Computed values

RbHf4Ta2N9 (Cmmm)
functional: DFT (r2SCAN)
ρ: 10.09 g/cm3
energy relative to competing phases: 175 meV per atom
cohesive energy (E<sub>coh</sub>): 6.73 eV atom⁻¹
DOS at the Fermi level: 0.11 per eV per atom

ScCoSi (Pnma)
functional: DFT (r2SCAN)
average volume per atom: 15 A^3/atom

triclinic Cd<sub>16</sub>Ge<sub>16</sub>AsN<sub>31</sub> (P1, triclinic)
functional: r2SCANh
average volume per atom: 13 A^3/atom

tetragonal Ba<sub>2</sub>YO<sub>3</sub> (barium yttrium oxide) (P4/nmm, tetragonal)
functional: r2SCAN+rVV10
average volume per atom: 23 A^3/atom